## rhombohedral Li2CdSiGe2 (space group R3m), neutral vacancy on the Si sublattice, 24-atom cell
LDA results
D(E) averaged from about 0.4 eV below to about 0.4 eV above E_F: 0.226 states/eV per atom